Calculated properties

r2SCAN meta-GGA run on hafnium silicide Hf3Si2 [P4/mbm] finished: calculated band-gap energy = 0.00 eV
DFT (PBE) run on HfO8Si2Zr [I-4m2], neutral antisite Zr on the Si sublattice (ZrSi) (site 2 of 2), 36-atom simulation cell, with respect to the elemental phases (remark: doubtful: it includes the strain energy of another functional's geometry) finished: E_f = 1.93 eV
DFT (PBE) run on strontium hafnium tin oxide Sr2HfSnO6 [I4/m], neutral O vacancy (VO) (4-fold site), periodic cell with 30 atoms finished: calculated width of the largest electronic gap close to EF = 2.626 eV, calculated occupied-unoccupied gap = 2.626 eV
DFT (PBE) run on Al3AsP2 [P3m1], neutral Cu in an interstitial position (Cu(i)), periodic cell with 24 atoms (remark: doubtful) finished: calculated width of the largest electronic gap close to EF = 1.001 eV